Simulation summary

tavorite-type FLiO<sub>4</sub>PV by r2SCAN+U+rVV10 -> theoretical density 3.32 g/cm³, energy relative to competing phases -5 meV per atom
AsSc<sub>2</sub>Se (P6<sub>3</sub>/mmc, no. 194) by r2SCAN+rVV10 -> modulus of rigidity (G) 61 GPa, Young's modulus 149 GPa
Mg2SnSiP4 (I-4) by AFQMC on cohesion (with the RPA's size correction) -> E<sub>coh</sub> (AFQMC) 3.64 eV per atom, correlation share of E<sub>coh</sub> 44.4 %
1T-NbTe<sub>2</sub> by r2SCAN+rVV10 -> enthalpy of formation -0.51 eV per atom